Computed values

Formula, Space group, System, Functional, Remark, Result
YAgSe2, P-3m1, "(11-20) surface plane, 8.0 Å film", PBEsol, -, surface energy γ 0.6 J/m2
HgZnS2, I-42d, -, LDA, -, calculated bandgap 0.6 eV
PtNi2B, Cmcm, "neutral V_Ni center, 24-atom cell", r²SCAN+rVV10, -, electronic density of states near the Fermi level (within about 0.4 eV) 0.653 states/eV per atom
Fr2ScAgCl6, I4/mmm, -, r²SCAN0, -, calculated largest spacing between adjacent energy levels near the Fermi level 6.053 eV; calculated electronic gap between occupied and empty levels 6.053 eV
WRh2, I41/amd, "(101) surface plane, 7.6 Å film", r²SCAN+SOC, -, E_vac − EF 4.6 eV
Ti12CuNi3, I4/mmm, -, HSE06, doubtful: it includes the strain energy of another functional's geometry, ΔEf -0.1 eV/atom
PbSn3Se4, Cmmm, "neutral V_Pb center, 32-atom cell, from the pure elements", SevenNet-l3i5 (machine-learned potential), -, formation energy E_f 0.7 eV
SrAu2AgGe, Imm2, "(100) surface, 8.8 Å film", r2SCAN, -, average nearest-neighbor distance 2.679 Å; vertical distance between the film's topmost and bottommost nuclei 7.391 Å; shortest interatomic distance d_min 2.497 Å
Mg2Zn3S4Se, Cm, -, MACE-MPA-0 (machine-learned potential), -, polycrystalline shear modulus in the Voigt-Reuss-Hill approximation 24.78 GPa; Young's modulus (Voigt–Reuss–Hill average) 65.47 GPa; isotropic Poisson ratio (VRH) 0.321; polycrystalline longitudinal sound velocity 5.258 km s⁻¹; S-wave velocity of the polycrystalline material 2.701 km s⁻¹; Debye temperature from elastic constants 320.9 K
Ca3Au2AgIn3, P31m, "neutral Au_In center, 27-atom cell, from the pure elements", PET-OMAD-S (machine-learned potential), -, formation energy E_f 0.0 eV
La3Co3Sb, P63/m, "(0001) surface, 8.5 Å film", HSE06, doubtful: it includes the strain energy of another functional's geometry, surface energy γ 1.4 J/m2
La6GaSn2, P-62m, -, AM05, -, electronic density of states near the Fermi level (within about 0.2 eV) 1.086 states/eV per atom
Zr2RuGe2, P4/mbm, "(100) surface plane, 12.9 Å film", HSE06, -, calculated bandgap 0.0 eV
TaWRu6, P4/mmm, "neutral V_Ta center, 32-atom cell", optB86b-vdW, -, electronic density of states near the Fermi level (within about 0.4 eV) 1.153 states/eV per atom
Zr3PdPtNiAl3, P-6, -, r2SCAN, -, electronic density of states near the Fermi level (within about 0.4 eV) 0.436 states/eV per atom
MgSc2Zn, P4/mmm, "(110) surface, 4.7 Å film", r2SCAN, -, average nearest-neighbor distance 2.845 Å; vertical distance between the film's topmost and bottommost nuclei 2.664 Å; shortest interatomic distance d_min 2.794 Å